Simulation summary

formula & symmetry & system & functional & result \\
\hline
rhombohedral Ca$_{3}$(AsO$_{4}$)$_{2}$ (calcium arsenate) & R$\bar{3}$c, rhombohedral & (02$\bar{2}$1) surface & r²SCAN & surface formation energy 0.89 J m-2 \\
tetragonal CaSmNi$_{2}$Ga$_{2}$ & P4mm, tetragonal & (001) surface & r²SCAN & surface formation energy 0.56 J m-2 \\
hexagonal ReB$_{3}$ (rhenium triboride) & P$\bar{6}$m2, hexagonal & - & GGA-PBEsol & crystallographic density D$_{x}$ 10.91 g/cm^3; Fermi-level density of states 0.16 per eV per atom \\
LiCa2Os3 & P63/mmc & - & r²SCAN & atomic volume 18.0 Å³/atom \\